First-principles data

FeB-type HfSi in Pnma
functional: TASK
remark: not checked against measurements
(ρ₀λ)_a, constant mean free path: 33.1 ×10⁻¹⁶ Ω m²
b-axis ρ₀λ figure of merit in the constant-mean-free-path approximation: 29.6 ×10⁻¹⁶ Ω m²
c-axis ρ₀λ figure of merit in the constant-mean-free-path approximation: 35.4 ×10⁻¹⁶ Ω m²
direction-averaged ρ₀λ product (constant mean free path approximation): 32.5 ×10⁻¹⁶ Ω m²

a free-standing (100) film of 3 cation layers cut from body-centred tetragonal (P42/mnm) AlN, indexed on a 5.3 × 5.3 × 3.1 Å cell, bare
functional: HSE06 on r2SCAN+rVV10 geometries
remark: not checked against measurements
γ_surf (mean of both faces): 1.62 J/m²
energy relative to bulk wurtzite (P63mc): 616.2 meV per cation
energy of the crystal that it was cut from relative to the bulk wurtzite (P63mc) phase: 66.8 meV per cation
vacuum-level difference ΔE_vac between the two sides (absolute value): 0.00 eV

non-crystalline In-Zn oxide of metal composition In:Zn = 5:1, In atom (bonded to 6 O; 3.71 Å from the defect) at an O vacancy (charge 0; the missing O was bonded to 1 In and 2 Zn; nearest metals In at 1.7 Å, Zn at 1.7 Å, Zn at 2.6 Å, In at 3.5 Å and In at 3.6 Å)
functional: HSE06 on r2SCAN geometries
remark: such values missed their lab check, which had only other elements; a learned potential made the glass; the sign means little, as η is near 1
¹¹⁵In quadrupole coupling C_Q (eQV_zz/h): -274 MHz

one Mg atom on free-standing pristine monolayer 1T-HfSe2
functional: r2SCAN+rVV10
remark: this method missed its lab check; may not be converged
E_bind at the most favourable binding site, free-atom reference, positive when bound: 1.30 eV
transition-state energy for penetration relative to the free atom: 1.92 eV
ΔE at the most stable site vs. bulk Mg: 0.51 eV
relative energy of the pass-through transition state (zero: Mg atom in its bulk): 3.73 eV

isolated neutral H–In atom pair, lowest electronic state found, positive when In carries the partial positive charge
functional: scalar-relativistic r2SCAN
dipole at 0.6 Å internuclear separation: -0.19 D
dipole at 0.7 Å internuclear separation: -0.33 D
dipole at 0.8 Å internuclear separation: -0.42 D
dipole at 0.9 Å internuclear separation: -2.15 D
dipole at 1 Å internuclear separation: -2.20 D
dipole at 1.1 Å internuclear separation: -2.09 D

clean Cu(111), MoO2Cl2 adsorbed on a full inhibitor layer of acetic acid (bound by AcOH → C2H3O2* + ½ H2; 6.7 per nm²), 1.48 nm² slab cell, gas phase at 10 Pa
functional: transition-state theory on optB88-vdW//r2SCAN+rVV10
remark: not checked against measurements; with estimated vibrations
log10 θeq of the intact molecule at 400 °C, neglecting reactions: -9.1

wurtzite GaN in P63mc, interstitial Ta, in the lowest form on its migration path
functional: r2SCAN
remark: a rival form or path lies close; the supercell may bias an open shell's anisotropy; not checked against measurements
lowest principal value of the force dipole tensor at defect charge q = +2, Fermi level at the top of the valence band (positive when it dilates the crystal): 23.3 eV
middle eigenvalue of the elastic dipole tensor, charge state +2, EF at the valence band maximum (positive for lattice expansion): 29.5 eV
largest principal elastic dipole component, q = +2, Fermi level referenced to and set at the VBM (positive sign for lattice dilation): 32.0 eV

Ti–N bond cleavage in Ti(OH)3-NHTi(OH)3 (a cluster model of an oxidized titanium nitride surface) by H2SO4 in aqueous solution, +3 explicit H2O, 1 M etchant in already associated form, alternative to the lowest route found, entering ligand binds the metal first
functional: ωB97M-V/SMD//B3LYP-D4
remark: this method missed its lab check; the metal has fewer neighbors than in many solids, so may react far more easily than its film; the metal may hold too few waters; ωB97M-V's barriers on metals are below measured ones; forms with a further bridge, which can be much lower, were left out
activation free energy at 25 °C (largest rise from the reactants or any earlier minimum): 53.1 kJ mol⁻¹

aqueous [Ru(C4H3O6)(H2O)3], octahedral, doublet, ligand bound by 1 alcohol O and 2 carboxyl O, protonated at alcohol O; ligand, in any protonation state: L-tartrate
functional: B3LYP-D4/C-PCM with 12 explicit outer waters
mean bond length from Ru to the ligand's alcohol O: 1.960 Å
average Ru–O(carboxyl) bond length: 2.045 angstrom
mean ruthenium–oxygen distance for inner-sphere water ligands: 2.093 angstrom
number of H-bonds donated by the solute to the outer waters: 5
number of H-bonds accepted from outer-shell waters: 6

cubic Pt3Bi2Se2 in I2_13, r2SCAN-optimized geometry
functional: PBEsol + Boltzmann transport with a constant mean free path
remark: the same calculation in r2SCAN missed its lab check
295 K Hall concentration (unsigned, from the mean Hall coefficient): 2.70 ×10²² cm⁻³
Hall mobility per nm of mean free path at 295 K: 0.710 cm² V⁻¹ s⁻¹

3C-SiC, molybdenum incorporated on the carbon sublattice, 1E20 defects/cm3 of charge +2, Mo relaxes away from the ideal site, phonon scattering by carriers not included
functional: PBEsol (partly with r2SCAN force constants) + T-matrix and Boltzmann transport
remark: the same calculation in r2SCAN missed its lab check on dopants that give free carriers; the defect's scattering is probably a little low; may not be converged in the phonon mesh; from a small supercell, whose images affect the defect strongly
lattice thermal conductivity at room temperature with a boundary scattering length of 20 nm: 25.5 W/(m K)
lattice thermal conductivity at room temperature with a boundary scattering length of 100 nm: 47.4 W/(m K)
lattice thermal conductivity at room temperature with a boundary scattering length of 1000 nm: 68.1 W/(m K)

a-HfO2 with a surface OH coverage of 6.7 per nm², reaction O-[C3H9Si]* + HfCp2Cl2 → O-Hf(C5H5)2Cl* + [C3H9Si]Cl (HfCp2Cl2 = dichlorobis(cyclopentadienyl)hafnium) at a full inhibitor layer of (dimethylamino)trimethylsilane (bound by SiMe3(NMe2) + H* → SiC3H9* + C2H7N; 2.5 per nm²), 1.19 nm² slab cell, gas phase at 10 Pa
functional: transition-state theory on ωB97M-V//r2SCAN+rVV10
remark: not checked against measurements; a higher saddle may lie on the way; an unconfirmed saddle; one patch of a glass that a learned potential made; with estimated vibrations
log10 of the rate constant from the adsorbed state in s⁻¹ at 250 °C: -18.7